First-principles data

[G₀W₀@r2SCAN] Pb3Zr2TiO9 (P3m1): quasi-particle gap from single-shot GW = 4.55 eV
[DFT (r2SCAN)] NbPt intermetallic (Pmmm): crystal density = 14.46 g cm⁻³, energy above the lowest-energy combination of other phases = 246 meV atom⁻¹, cohesive energy = 6.52 eV per atom, N(EF) = 0.81 per eV per atom
[r2SCAN+rVV10] barium bismuth gallium oxide (Ba2BiGaO6) (Fm-3m), (311)-oriented surface: surface energy = 1.15 J m-2
[DFT (r2SCAN)] Ga2SeS (R3m): G-modulus = 16 GPa, E = 39 GPa
[the study of adsorption in HSE06+D4 (starting from r2SCAN's structures)] potassium barium copper sulfide (KBaCu4S4) (Cmmm), (131)-oriented surface: adsorption energy E_ads of CH3 calculated using HSE06 with the D4 dispersion correction = 0.52 eV, HSE06+D4 adsorption energy difference ΔE_H* − ΔE_CH3* = -0.84 eV
[hybrid DFT (HSE06)] Ga8Ti8O27S (P1): atomic volume = 13.1 Å³ per atom
[DFT (r2SCAN)] scandium gallium rhodium oxide (Sc2Ga5RhO12) (P-1): bulk modulus = 170 GPa
[DFT (r2SCAN)] lanthanum gold oxide (LaAuO2) (R-3m): G-modulus = 20 GPa, E = 55 GPa